Computed values

formula  symmetry  method  result
InSr<sub>3</sub>Zn<sub>3</sub>  #63  r²SCAN  mean atomic volume 28.5 A^3/atom
Bi<sub>2</sub>FeO<sub>6</sub>  #150  r2SCAN+U  calculated density 8.14 g/cm3
La4GeSe3  I4/mmm  r2SCAN+rVV10  C<sub>11</sub> 176 GPa; C<sub>12</sub> 19.5 GPa; C<sub>13</sub> 19.2 GPa; C<sub>33</sub> 171 GPa; C<sub>44</sub> 24.4 GPa; C<sub>66</sub> 26.2 GPa
Au<sub>7</sub>Ca<sub>2</sub>Ge<sub>2</sub>  #12  r²SCAN  modulus of the germanium nuclear quadrupole coupling e²Qq/h 11.0 MHz; highest nuclear quadrupole resonance frequency of germanium 1.80 MHz
B<sub>2</sub>CuO<sub>6</sub>Sn  #2  r²SCAN  B/G 2.05; speed of longitudinal sound waves 6.90 km/s; transverse acoustic velocity 3.75 km/s; Debye-averaged speed of sound 4.18 km/s; Debye temperature 584 K; minimum phonon thermal conductivity 1.8 W m⁻¹ K⁻¹
Pt3Zn  C2/m  r²SCAN  N(E<sub>F</sub>) with SOC 0.78 per eV per atom; E<sub>coh</sub> (SOC) 4.53 eV atom⁻¹
BaMg2Zn6  Immm  r²SCAN  mean Bader atomic volume of barium 29.7 Å^3; mean Bader atomic volume of magnesium 7.3 Å^3; mean Bader atomic volume of zinc 24.7 Å^3
As<sub>2</sub>Sc<sub>3</sub>  #83  r²SCAN  G 49.3 GPa; elastic modulus 124 GPa; Poisson's ratio σ 0.26; calculated density 4.57 g/cm3; bulk modulus 84.3 GPa; universal anisotropy 0.04
La<sub>3</sub>PtRu  #14  r²SCAN  E<sub>f</sub> -0.67 eV atom⁻¹
Cu<sub>3</sub>LaSr  #63  r²SCAN  E<sub>f</sub> -0.11 eV atom⁻¹
Ba2MgIn3Al4  P-4m2  r²SCAN  modulus of the magnesium nuclear quadrupole coupling e²Qq/h 6.79 MHz; highest nuclear quadrupole resonance frequency of magnesium 2.04 MHz
As<sub>2</sub>Co<sub>2</sub>La  #129  r²SCAN  calculated density 8.09 g/cm3
CuF<sub>6</sub>LiTl  #163  r²SCAN  density of states effective mass for electrons 10 m_e; conduction band effective density of states N<sub>c</sub> at 300 K 8.3e+20 per cm³; separation between the lowest conduction band and the next one of the same spin 0.25 eV; hole effective mass 11 m_e; m*<sub>DOS</sub>,h 9.6 m_e; effective valence band density of states (300 K) 7.5e+20 per cm³
Pd<sub>2</sub>ScSn<sub>2</sub>Zr  #160  r²SCAN  C<sub>11</sub> 177 GPa; C<sub>12</sub> 85.6 GPa; C<sub>13</sub> 82.6 GPa; C<sub>33</sub> 178 GPa; C<sub>44</sub> 42.8 GPa; C<sub>14</sub> -2.3 GPa
K<sub>2</sub>N<sub>4</sub>PTa  #82  r²SCAN  E<sub>coh</sub> (SOC) 4.93 eV atom⁻¹
C<sub>17</sub>H<sub>26</sub>N<sub>2</sub>O<sub>9</sub>  #1  r2SCAN+rVV10  mean atomic volume 8.6 A^3/atom
GeMgPt  #216  r²SCAN  E<sub>f</sub> -0.61 eV atom⁻¹
Ag<sub>4</sub>La<sub>5</sub>Sc  #123  r²SCAN  4d orbital population per Ag atom (occupied states) 9.7; occupied Ag 4d band centre relative to E<sub>F</sub> -5.05 eV
Fe<sub>2</sub>I<sub>8</sub>Ni  #12  r2SCAN+U+rVV10  average QTAIM charge of Ni 0.80 e; average QTAIM charge of Fe 1.13 e; average QTAIM charge of I -0.38 e
MoPt<sub>2</sub>V  #65  r²SCAN  average QTAIM charge of V 1.13 e; average QTAIM charge of Mo 0.75 e; average QTAIM charge of Pt -0.94 e
KAu3Sn3  Pmmn  r²SCAN  G 20.8 GPa; elastic modulus 56.1 GPa; Poisson's ratio σ 0.34; calculated density 9.61 g/cm3; bulk modulus 59.2 GPa; universal anisotropy 0.54
Ag<sub>4</sub>O<sub>4</sub>Si  #86  HSE06  calculated band gap 1.85 eV
RbK3Sb2O5  Cm  r²SCAN  density of states effective mass for electrons 3.9 m_e; conduction band effective density of states N<sub>c</sub> at 300 K 2e+20 per cm³; CB1–CB2 separation 0.18 eV; hole effective mass 5.2 m_e; m*<sub>DOS</sub>,h 5.1 m_e; effective valence band density of states (300 K) 2.8e+20 per cm³
SnSb2Te4  Cmcm  r2SCAN+rVV10  zz component of the Sn electric-field-gradient tensor in its principal axis system 19.4 ×10²¹ V/m²; EFG asymmetry (Sn) 0.24; zz component of the Sb electric-field-gradient tensor in its principal axis system 2.45 ×10²¹ V/m²; EFG asymmetry (Sb) 0.66; modulus of the antimony nuclear quadrupole coupling e²Qq/h 32.2 MHz; highest nuclear quadrupole resonance frequency of antimony 9.02 MHz
NaO<sub>5</sub>PbV  #15  r2SCAN shifted to the HSE06 gap  optical absorption edge at 1 μm⁻¹ (direct transitions only) 3.21 eV; calculated energy difference ΔE (absorption onset minus band gap) 0.36 eV; optical absorption edge at 10 μm⁻¹ (direct transitions only) 3.89 eV; direct contribution to the absorption coefficient at 589 nm 0.00 per μm; ideal solar conversion efficiency of a 0.5 micron thick PV cell without phonon-assisted absorption 2.6 %
ScRh2Ge  Cmcm  r²SCAN  ε<sub>1</sub> at 633 nm 4.2; dielectric loss factor ε″ at 633 nm wavelength 21
GdKMnS<sub>3</sub>  #63  r2SCAN+rVV10  mean Bader atomic volume of potassium 21.5 Å^3; mean Bader atomic volume of gadolinium 16.5 Å^3; mean Bader atomic volume of manganese 13.0 Å^3; mean Bader atomic volume of sulfur 32.8 Å^3
C<sub>10</sub>H<sub>7</sub>F<sub>3</sub>N<sub>2</sub>O<sub>2</sub>  #4  r2SCAN+rVV10  electron band mass 34.00 m_e
Ca<sub>3</sub>GaSb<sub>3</sub>  #64  HSE06  calculated band gap 0.38 eV
MoNb<sub>4</sub>Ta<sub>2</sub>  #2  r²SCAN  zz component of the Ta electric-field-gradient tensor in its principal axis system -3.44 ×10²¹ V/m²; EFG asymmetry (Ta) 0.79; modulus of the tantalum nuclear quadrupole coupling e²Qq/h 263 MHz; highest nuclear quadrupole resonance frequency of tantalum 52.7 MHz; zz component of the Mo electric-field-gradient tensor in its principal axis system 1.68 ×10²¹ V/m²; EFG asymmetry (Mo) 0.92
BaAlF5  P21/c  r2SCAN shifted to the HSE06 gap  long-wavelength refractive index 1.47; high-frequency dielectric constant 2.16; 589 nm refractive index 1.48; zero-frequency electronic birefringence Δn(0) 0.009; 589 nm birefringence 0.009; Abbe's number 110
LaGdV2O8  I-4m2  r2SCAN with spin–orbit coupling  spin magnetization μ₀M 0.47 T